First-principles data

Within r²SCAN+rVV10, As3Ca2PSn2 (C2) is found to have an atomic volume of 28 Å^3/atom.

Ca11F12O12Sn (P1) was studied in r2SCAN, where its atomic volume equals 13 Å^3/atom.

Within r2SCAN, the (210) surface of Y4C5 (Pbam) is found to have a γ_surf of 1.3 J/m².

Within r²SCAN+rVV10, the (001) surface of Hf3ZrO8 (P1) is found to have a γ_surf of 1.9 J/m².

Within r2SCAN, the (001) surface plane of Al4Gd2MnSi2 (I4/mmm) (remark: on (001), next to Gd and Si) is found to have a r2SCAN activation energy for dissociation of adsorbed H2 of 0.86 eV, a r2SCAN activation energy for H2 dissociation from the gas phase of 0.767 eV, a final-state energy for H2 dissociation onto adjacent sites (r2SCAN) of 0.31 eV and a DFT-r2SCAN transition-state energy for bond cleavage in H2 of 0.77 eV.

Within r²SCAN+rVV10, CsNdTe3Zn (Cmcm) is found to have a heat of formation of -1.3 eV atom⁻¹.

Within r2SCAN, a dilute solid solution of copper in BCo6Si2 (P-62m) is found to have an enthalpy of dissolution per Cu atom of 0.43 eV, an enthalpy of dissolution per Cu atom at saturation of 0.43 eV, a Cu solute misfit volume ΔV of 0.9 Å^3 and a ΔH_sol(saturation) − ΔH_sol(elemental reference) of 0.00 eV.

Within r2SCAN, NaTiO(BO3) (Pnma) is found to have a calculated Eg of 2.7 eV.

Li3NiO12Sb4 (P1) was studied in r2SCAN, where its heat of formation equals -1.7 eV atom⁻¹.

The (0001) surface plane of Cu2Sn (P63/mmc) was studied in r2SCAN (remark: perhaps lowered by a distortion), where its γ_surf equals 0.1 J/m².

Within the study of adsorption in HSE06 (starting from r²SCAN's structures), the (001) surface plane of Nb2S (C2/m) is found to have an E_ads(H) from HSE06 of -0.37 eV.

Al2Fe8Si (C2/m) was studied in PBEsol, where its heat of formation equals -0.2 eV atom⁻¹.

Within r2SCAN, the (100) surface of TiOF (P21/c) is found to have a γ_surf of 0.8 J/m².

Within r2SCAN, a neutral Zn vacancy (V_Zn) in CaPt2Zn4 (P42/mnm) is found to have a net magnetic moment of the vacancy supercell relative to the pristine supercell of 0.00 μB.

The (101) surface plane of Ge4Y2Zr3 (Pnma) was studied in LDA, where its workfunction equals 3.8 eV.

Within r²SCAN+rVV10, strontium peroxide (C2/c) is found to have a shear modulus of elasticity of 24 GPa and an elastic modulus of 63 GPa.

Within r2SCAN, AsCuTl2 (R3m) is found to have an atomic volume of 26 Å^3/atom.

Within r2SCAN, Al3Zr5 (I4/mcm) is found to have a r.m.s. velocity on the Fermi surface of 2.50 10⁵ m/s, a plasma frequency for light polarized along a of 1.73 eV, an ωp (E ∥ b) of 1.73 eV and an unscreened plasma frequency along c of 3.05 eV.

InLa3Te6 (Cmc21) was studied in r²SCAN+rVV10, where its heat of formation equals -1.5 eV atom⁻¹.

Within the study of doping limits (r²SCAN+rVV10, against HSE06's band edges), kesterite copper magnesium tin selenide is found to have an n-type doping limit (E_CBM − EF) of 0.36 eV, a p-type doping limit above the VBM of 0.16 eV and a lesser of the p-type doping limit above EV and the n-type doping limit below EC of 0.16 eV.

Within r²SCAN+rVV10, O3PrV (Pnma) is found to have a ρ of 6.74 g/cc and a formation energy with respect to competing phases of -116 meV/atom. When it is measured, the density is 6.759 g/cm³ (perovskite, from unit-cell volume).

The (102) surface plane of niobium triselenide (P21/m) was studied in r²SCAN+rVV10, where its γ_surf equals 0.2 J/m².

Within r2SCAN, BCFe2Sc (Cmcm) is found to have a heat of formation of -0.3 eV atom⁻¹.

HfSe4Te (P2/m) was studied in r²SCAN+rVV10, where its atomic volume equals 27 Å^3/atom.